Calculated properties

According to HSE06 + spin-orbit coupling, conduction-band electrons in SrZrSi₃O₉ [#188] has a Seebeck coefficient at 900 K and a carrier concentration of 1e+18 cm⁻³ of -680 μV/K, a Seebeck coefficient at 900 K and a carrier concentration of 1e+19 cm⁻³ of -482 μV/K, a Seebeck coefficient at 900 K and a carrier concentration of 1e+20 cm⁻³ of -295 μV/K and a Seebeck coefficient at 900 K and a carrier concentration of 1e+21 cm⁻³ of -156 μV/K. At the HSE06 + spin-orbit coupling level, p-type carriers in ordered ZnGe₀.₅Si₀.₅N₂ [#4] shows a Seebeck coefficient at 900 K and a carrier concentration of 1e+18 cm⁻³ of 848 μV/K, a Seebeck coefficient at 900 K and a carrier concentration of 1e+19 cm⁻³ of 650 μV/K, a Seebeck coefficient at 900 K and a carrier concentration of 1e+20 cm⁻³ of 452 μV/K and a Seebeck coefficient at 900 K and a carrier concentration of 1e+21 cm⁻³ of 257 μV/K. At the HSE06 + spin-orbit coupling level, conduction-band electrons in CuInTeS [#9] shows a Seebeck coefficient at 900 K and a carrier concentration of 1e+18 cm⁻³ of -381 μV/K, a Seebeck coefficient at 900 K and a carrier concentration of 1e+19 cm⁻³ of -199 μV/K and a Seebeck coefficient at 900 K and a carrier concentration of 1e+20 cm⁻³ of -94 μV/K. At the r²SCAN + spin-orbit coupling level, p-type carriers in MoP₂O₈ [#18] (remark: The holes are so heavy that they may hop rather than move in bands, which the calculation assumes) shows a Seebeck coefficient at 900 K and a carrier concentration of 1e+18 cm⁻³ of 835 μV/K, a Seebeck coefficient at 900 K and a carrier concentration of 1e+19 cm⁻³ of 638 μV/K, a Seebeck coefficient at 900 K and a carrier concentration of 1e+20 cm⁻³ of 439 μV/K and a Seebeck coefficient at 900 K and a carrier concentration of 1e+21 cm⁻³ of 238 μV/K. At the HSE06 + spin-orbit coupling level, conduction-band electrons in rubidium tetrafluoroaluminate (RbAlF₄) [#123] shows a Seebeck coefficient at 900 K and a carrier concentration of 1e+18 cm⁻³ of -547 μV/K, a Seebeck coefficient at 900 K and a carrier concentration of 1e+19 cm⁻³ of -350 μV/K and a Seebeck coefficient at 900 K and a carrier concentration of 1e+20 cm⁻³ of -166 μV/K. At the HSE06 + spin-orbit coupling level, holes in ScSe2 [C2/m] shows a Seebeck coefficient at 900 K and a carrier concentration of 1e+18 cm⁻³ of 750 μV/K, a Seebeck coefficient at 900 K and a carrier concentration of 1e+19 cm⁻³ of 552 μV/K, a Seebeck coefficient at 900 K and a carrier concentration of 1e+20 cm⁻³ of 356 μV/K and a Seebeck coefficient at 900 K and a carrier concentration of 1e+21 cm⁻³ of 171 μV/K. According to HSE06 + spin-orbit coupling, conduction-band electrons in BaLaAgTe₂S [#63] has a Seebeck coefficient at 900 K and a carrier concentration of 1e+18 cm⁻³ of -560 μV/K, a Seebeck coefficient at 900 K and a carrier concentration of 1e+19 cm⁻³ of -363 μV/K and a Seebeck coefficient at 900 K and a carrier concentration of 1e+20 cm⁻³ of -180 μV/K. According to HSE06 + spin-orbit coupling, p-type carriers in ZnSiAsP [#24] has a Seebeck coefficient at 900 K and a carrier concentration of 1e+18 cm⁻³ of 674 μV/K, a Seebeck coefficient at 900 K and a carrier concentration of 1e+19 cm⁻³ of 477 μV/K, a Seebeck coefficient at 900 K and a carrier concentration of 1e+20 cm⁻³ of 287 μV/K and a Seebeck coefficient at 900 K and a carrier concentration of 1e+21 cm⁻³ of 131 μV/K. According to r²SCAN + spin-orbit coupling, p-type carriers in TlBS₂ [#166] has a Seebeck coefficient at 900 K and a carrier concentration of 1e+18 cm⁻³ of 797 μV/K, a Seebeck coefficient at 900 K and a carrier concentration of 1e+19 cm⁻³ of 598 μV/K, a Seebeck coefficient at 900 K and a carrier concentration of 1e+20 cm⁻³ of 400 μV/K and a Seebeck coefficient at 900 K and a carrier concentration of 1e+21 cm⁻³ of 201 μV/K. According to HSE06 + spin-orbit coupling, holes in gamma-Zn3(PO4)2 [P21/c] has a Seebeck coefficient at 900 K and a carrier concentration of 1e+18 cm⁻³ of 793 μV/K, a Seebeck coefficient at 900 K and a carrier concentration of 1e+19 cm⁻³ of 595 μV/K, a Seebeck coefficient at 900 K and a carrier concentration of 1e+20 cm⁻³ of 397 μV/K and a Seebeck coefficient at 900 K and a carrier concentration of 1e+21 cm⁻³ of 205 μV/K. According to HSE06 + spin-orbit coupling, p-type carriers in SnSiO₃ [#148] has a Seebeck coefficient at 900 K and a carrier concentration of 1e+18 cm⁻³ of 530 μV/K, a Seebeck coefficient at 900 K and a carrier concentration of 1e+19 cm⁻³ of 333 μV/K and a Seebeck coefficient at 900 K and a carrier concentration of 1e+20 cm⁻³ of 154 μV/K. According to r²SCAN + spin-orbit coupling, electrons in AlNb3(PO4)6 [R3] (remark: The electrons are so heavy that they may hop rather than move in bands, which the calculation assumes) has a Seebeck coefficient at 900 K and a carrier concentration of 1e+18 cm⁻³ of -803 μV/K, a Seebeck coefficient at 900 K and a carrier concentration of 1e+19 cm⁻³ of -605 μV/K, a Seebeck coefficient at 900 K and a carrier concentration of 1e+20 cm⁻³ of -406 μV/K and a Seebeck coefficient at 900 K and a carrier concentration of 1e+21 cm⁻³ of -208 μV/K. According to r²SCAN + spin-orbit coupling, electrons in NaInSe2 [R-3m] has a Seebeck coefficient at 900 K and a carrier concentration of 1e+18 cm⁻³ of -615 μV/K, a Seebeck coefficient at 900 K and a carrier concentration of 1e+19 cm⁻³ of -418 μV/K, a Seebeck coefficient at 900 K and a carrier concentration of 1e+20 cm⁻³ of -228 μV/K and a Seebeck coefficient at 900 K and a carrier concentration of 1e+21 cm⁻³ of -83 μV/K. According to r²SCAN + spin-orbit coupling, p-type carriers in BaYSe₂F [#123] has a Seebeck coefficient at 900 K and a carrier concentration of 1e+18 cm⁻³ of 641 μV/K, a Seebeck coefficient at 900 K and a carrier concentration of 1e+19 cm⁻³ of 444 μV/K, a Seebeck coefficient at 900 K and a carrier concentration of 1e+20 cm⁻³ of 263 μV/K and a Seebeck coefficient at 900 K and a carrier concentration of 1e+21 cm⁻³ of 138 μV/K. According to HSE06 + spin-orbit coupling, electrons in CaZnSbF [P4/nmm] has a Seebeck coefficient at 900 K and a carrier concentration of 1e+18 cm⁻³ of -354 μV/K, a Seebeck coefficient at 900 K and a carrier concentration of 1e+19 cm⁻³ of -305 μV/K and a Seebeck coefficient at 900 K and a carrier concentration of 1e+20 cm⁻³ of -128 μV/K. At the r²SCAN + spin-orbit coupling level, holes in TlBiS2 [R-3m] (remark: The undoped crystal's own electrons and holes change the coefficient by 10 μV/K or more up to 10¹⁸ per cm³ at 300 K, up to 10¹⁹ at 600 K and up to 10¹⁹ at 900 K, and the second set's often at heavier doping and lower temperature too. Those values, of which some even have their sign reversed, hang on the gap, and on giving electrons and holes the same relaxation time. r2SCAN usually makes a gap too narrow. HSE06 gives these bands a gap of 0.27 eV) shows a Seebeck coefficient at 900 K and a carrier concentration of 1e+18 cm⁻³ of -16 μV/K, a Seebeck coefficient at 900 K and a carrier concentration of 1e+19 cm⁻³ of 155 μV/K, a Seebeck coefficient at 900 K and a carrier concentration of 1e+20 cm⁻³ of 221 μV/K and a Seebeck coefficient at 900 K and a carrier concentration of 1e+21 cm⁻³ of 124 μV/K. At the r²SCAN + spin-orbit coupling level, p-type carriers in PbZrS₃ [#62] shows a Seebeck coefficient at 900 K and a carrier concentration of 1e+18 cm⁻³ of 710 μV/K, a Seebeck coefficient at 900 K and a carrier concentration of 1e+19 cm⁻³ of 512 μV/K, a Seebeck coefficient at 900 K and a carrier concentration of 1e+20 cm⁻³ of 316 μV/K and a Seebeck coefficient at 900 K and a carrier concentration of 1e+21 cm⁻³ of 139 μV/K. According to r²SCAN + spin-orbit coupling, p-type carriers in cesium tetraperoxotantalate(V) (Cs₃Ta(O₂)₄) [#121] (remark: The holes are so heavy that they may hop rather than move in bands, which the calculation assumes) has a Seebeck coefficient at 900 K and a carrier concentration of 1e+18 cm⁻³ of 855 μV/K, a Seebeck coefficient at 900 K and a carrier concentration of 1e+19 cm⁻³ of 657 μV/K, a Seebeck coefficient at 900 K and a carrier concentration of 1e+20 cm⁻³ of 458 μV/K and a Seebeck coefficient at 900 K and a carrier concentration of 1e+21 cm⁻³ of 260 μV/K. At the HSE06 + spin-orbit coupling level, p-type carriers in Hg₂As₃Br [#15] shows a Seebeck coefficient at 900 K and a carrier concentration of 1e+18 cm⁻³ of 707 μV/K, a Seebeck coefficient at 900 K and a carrier concentration of 1e+19 cm⁻³ of 510 μV/K, a Seebeck coefficient at 900 K and a carrier concentration of 1e+20 cm⁻³ of 316 μV/K and a Seebeck coefficient at 900 K and a carrier concentration of 1e+21 cm⁻³ of 143 μV/K. According to HSE06 + spin-orbit coupling, p-type carriers in HgIn₄P₄S [#160] has a Seebeck coefficient at 900 K and a carrier concentration of 1e+18 cm⁻³ of 649 μV/K, a Seebeck coefficient at 900 K and a carrier concentration of 1e+19 cm⁻³ of 454 μV/K, a Seebeck coefficient at 900 K and a carrier concentration of 1e+20 cm⁻³ of 266 μV/K and a Seebeck coefficient at 900 K and a carrier concentration of 1e+21 cm⁻³ of 116 μV/K. At the r²SCAN + spin-orbit coupling level, conduction-band electrons in laurionite-type lead bromide hydroxide shows a Seebeck coefficient at 900 K and a carrier concentration of 1e+18 cm⁻³ of -733 μV/K, a Seebeck coefficient at 900 K and a carrier concentration of 1e+19 cm⁻³ of -535 μV/K, a Seebeck coefficient at 900 K and a carrier concentration of 1e+20 cm⁻³ of -338 μV/K and a Seebeck coefficient at 900 K and a carrier concentration of 1e+21 cm⁻³ of -153 μV/K. According to r²SCAN + spin-orbit coupling, p-type carriers in copper indium disulfide (CuInS₂) [#160] (remark: The undoped crystal's own electrons and holes change the coefficient by 10 μV/K or more up to 10²⁰ per cm³ at 300 K, up to 10²⁰ at 600 K and up to 10²¹ at 900 K, and the second set's often at heavier doping and lower temperature too. Those values, of which some even have their sign reversed, hang on the overlap, and on giving electrons and holes the same relaxation time. r2SCAN can close a real gap. HSE06 gives these bands a gap of 0.02 eV) has a Seebeck coefficient at 900 K and a carrier concentration of 1e+18 cm⁻³ of -13 μV/K, a Seebeck coefficient at 900 K and a carrier concentration of 1e+19 cm⁻³ of -11 μV/K, a Seebeck coefficient at 900 K and a carrier concentration of 1e+20 cm⁻³ of 11 μV/K and a Seebeck coefficient at 900 K and a carrier concentration of 1e+21 cm⁻³ of 100 μV/K. According to r²SCAN + spin-orbit coupling, p-type carriers in IrAsS [#29] has a Seebeck coefficient at 900 K and a carrier concentration of 1e+18 cm⁻³ of 810 μV/K, a Seebeck coefficient at 900 K and a carrier concentration of 1e+19 cm⁻³ of 612 μV/K, a Seebeck coefficient at 900 K and a carrier concentration of 1e+20 cm⁻³ of 415 μV/K and a Seebeck coefficient at 900 K and a carrier concentration of 1e+21 cm⁻³ of 223 μV/K. At the HSE06 + spin-orbit coupling level, conduction-band electrons in Ba₃SnO₄ [#31] shows a Seebeck coefficient at 900 K and a carrier concentration of 1e+18 cm⁻³ of -718 μV/K, a Seebeck coefficient at 900 K and a carrier concentration of 1e+19 cm⁻³ of -520 μV/K, a Seebeck coefficient at 900 K and a carrier concentration of 1e+20 cm⁻³ of -324 μV/K and a Seebeck coefficient at 900 K and a carrier concentration of 1e+21 cm⁻³ of -142 μV/K.